Simulation summary

InBiSe2 [R3m] (+0.5% uniaxial strain along [1-100]) was studied in LDA (remark: doubtful: the k-points may have missed a band edge, or a crossing of bands), where its hole effective mass (harmonic mean over directions) equals 0.123 m₀.
Within r2SCAN, Zn2Sb2O7 [C2/m] (+2.4% uniaxial strain along [001]) is found to have a hole effective mass (harmonic mean over directions) of 2.950 m₀, an energy difference ΔE with respect to the unstrained lattice of 0.590 meV atom⁻¹ and a uniaxial tensile stress (negative in compression) of 0.957 GPa.
Within MS2, hexagonal Kr [P6₃/mmc, hexagonal] (under 1.5 GPa pressure) is found to have a hole effective mass (harmonic mean over directions) of 1.843 m₀.
Within r2SCAN+D4, tetragonal CSe₂ [P4₂/mnm, tetragonal] (under 1 GPa pressure) (remark: doubtful) is found to have a hole effective mass (harmonic mean over directions) of 0.733 m₀.
Within LDA, C6H4BBrO2 [C2/c] (-0.75% biaxial strain in the (001) plane) (remark: doubtful) is found to have a hole effective mass (harmonic mean over directions) of 3.040 m₀.
Within PBEsol, rhombohedral GaAl₃BP₅ [R3m, rhombohedral] (+0.5% equibiaxial strain in (101̄0)) is found to have a hole effective mass (harmonic mean over directions) of 0.304 m₀, an energy difference ΔE with respect to the unstrained lattice of 0.543 meV atom⁻¹ and an average in-plane stress (tensile positive) of 0.958 GPa.
Within HSE06+D3, Se [R-3] (at 1.5 GPa) (remark: doubtful) is found to have a hole effective mass (harmonic mean over directions) of 1.536 m₀. As measured, Se (trigonal, P3121) at ambient pressure has a hole mass of 1.4 m_e (density-of-states).
monoclinic HgN₃ [P2₁/c, monoclinic] was studied in r2SCAN+D3(BJ), where its hole effective mass (harmonic mean over directions) equals 0.770 m₀.
monoclinic Cs₂SiS₃ [C2/m, monoclinic] (uniaxially strained by +1% along [100]) was studied in PBEsol, where its hole effective mass (harmonic mean over directions) equals 1.841 m₀, its energy difference ΔE with respect to the unstrained lattice equals 0.192 meV atom⁻¹ and its uniaxial tensile stress (negative in compression) equals 0.232 GPa.
Within r2SCAN, monoclinic ordered AlP₀.₁₂₅As₀.₃₇₅Sb₀.₅ [C2, monoclinic] (uniaxially strained by +1.5% along [010]) is found to have a hole effective mass (harmonic mean over directions) of 0.247 m₀, an energy difference ΔE with respect to the unstrained lattice of 1.255 meV atom⁻¹ and a uniaxial tensile stress (negative in compression) of 1.072 GPa.
Within r2SCAN+D3(BJ)-ATM, C6H6N2O2 [Pna21] (at 4 GPa) (remark: doubtful: the cell isn't fully relaxed) is found to have a hole effective mass (harmonic mean over directions) of 4.569 m₀.
rhombohedral La₆UO₁₂ [R3̄, rhombohedral] was studied in PBEsol, where its hole effective mass (harmonic mean over directions) equals 3.914 m₀.